First-principles data

Q: What does PET-OMAD-S (machine-learned potential) give for a (10-10) slab of CuScSi (space group P-62m, No. 189) (16.4 Å film)?
A: The surface energy is 1.94 J/m².

Task: estimate the PBE result for a (110) slab of AgSe (space group F-43m, No. 216) (6.3 Å film).
Answer: work function 5.71 eV

Task: estimate the PBEsol result for the (100) surface of Sr2GaSbO6 (space group I4/m) (5.5 Å film).
Answer: ionization energy 5.36 eV

Task: estimate the MACE-MPA-0 (machine-learned potential) result for NbTaAs3P (space group Cm, No. 8).
Answer: shear modulus (Hill average) 75.41 GPa, Young's modulus (Hill average) 193.2 GPa, highest zone-centre vibration of the computed cell 295.3 cm⁻¹ and energy of mixing from Nb2As3P and Ta2As3P in the C2/m structure -5.159 meV/atom

Q: What does PBE0 give for AlSc3YN5 (space group Cm, No. 8)?
A: The calculated band gap is 1.98 eV.

Task: estimate the PBE result for a (11-20) slab of GeSi3C3Sn (space group P3m1, No. 156) (3.4 Å film).
Answer: electron affinity 4.07 eV

Task: estimate the vdW-DF-cx result for a neutral Se vacancy (V_Se) in ZnCd3SSe3 (space group R3m, No. 160) (32-atom cell, from the pure elements) (remark: doubtful: it includes the strain energy of another functional's geometry).
Answer: formation energy 3.08 eV

Task: estimate the PBEsol result for a (010) slab of Bi2Sb2SeTe5 (space group Cm, No. 8) (4.3 Å film).
Answer: surface energy 0.28 J/m²

Task: estimate the r2SCAN+rVV10 result for a 2D form of BiSnSbTe4 (space group R-3m, No. 166) (1 layer).
Answer: formation energy -0.18 eV per atom

Task: estimate the PBEsol+U result for a (001) slab of rutile VO2 (space group P4_2/mnm, No. 136) (7.0 Å film) (remark: doubtful).
Answer: ionization energy 5.21 eV

Q: What does r2SCAN+rVV10 give for I substituting for Se in 1T-PtSe2 (space group P-3m1) (1 in 18)?
A: The density of states within about 0.4 eV of the Fermi level is 0.270 states/eV per atom.

Task: estimate the mBJ result for ZnMgO2 (space group R-3m, No. 166).
Answer: calculated band gap 4.56 eV
When Mg0.5Zn0.5O (alloy) is measured, the band gap is 4.5 eV (film).